Simulation summary

ωB97X-D3(BJ) run on gaseous RhH(CH2CHCH2)(PH2)(CO)2 (remark: a species has a lower, rearranged form) finished: dipole moment μ = 3.23 D
ωB97M-V without VV10//ωB97X-D3(BJ) run on gaseous Nb(SiMe3)Cl4, name: tetrachloro(trimethylsilyl)niobium finished: μ = 2.24 D
ωB97X-D3(BJ) run on gaseous Mo(CH3)3Cl2 finished: dipole moment μ = 0.45 D
ωB97M-V without VV10//ωB97X-D3(BJ) run on gaseous P(SMe)3, name: tris(methanethiolato)phosphine finished: μ = 0.71 D
ωB97X-D3(BJ) run on gaseous NiOCl2 finished: dipole moment μ = 0.80 D
ωB97X-D3(BJ) run on gaseous IrH(CH2CHCH2)I(CO)2 finished: dipole moment μ = 4.99 D
rev-vdW-DF2 run on gaseous Pd(C7H5O2)2 (C7H5O2 has SMILES O=c1cccccc1[O-]), from the crystal with space group P21/c, 4 formula units per primitive cell finished: dipole moment μ = 0.00 D, smallest harmonic vibrational wavenumber ν̃_min = 24 cm^-1, average length of the Pd–O bonds = 1.988 Å
ωB97M-V without VV10//ωB97X-D3(BJ) run on gaseous TeCl(NEt2), name: chloro(diethylamido)tellurium finished: μ = 2.65 D
rev-vdW-DF2 run on gaseous W(C10H18F4P2)(CO)5 (C10H18F4P2 has SMILES CC(C)(C)P1C(F)(F)P(C(C)(C)C)C1(F)F), from the crystal with space group P21/c, 8 formula units per primitive cell finished: dipole moment μ = 5.72 D, average length of the W–C bonds = 2.039 Å, average length of the W–P bonds = 2.501 Å
ωB97X-D3(BJ) run on gaseous MgCpCl finished: dipole moment μ = 3.10 D
ωB97X-D3(BJ) run on gaseous Mo(CH3)2F4 finished: dipole moment μ = 1.78 D
rev-vdW-DF2 run on gaseous Cr(C8H11)2 (C8H11 has SMILES CC1(C)C=C[CH-]C=C1), from the crystal with space group P212121, 4 formula units per primitive cell finished: dipole moment μ = 0.72 D, average length of the Cr–C bonds = 2.161 Å
ωB97X-D3(BJ) run on gaseous MoCl3I2 finished: dipole moment μ = 0.52 D
ωB97X-D3(BJ) run on gaseous Mo((CH3)3CNH)Cp(CO)2 finished: dipole moment μ = 4.03 D
ωB97X-D3(BJ) run on gaseous RuH(OSi(OH)3)(cymene), cymene: p-cymene finished: dipole moment μ = 5.68 D
ωB97X-D3(BJ) run on gaseous Ta(CH3S)(CH3)2Cl2 finished: dipole moment μ = 1.49 D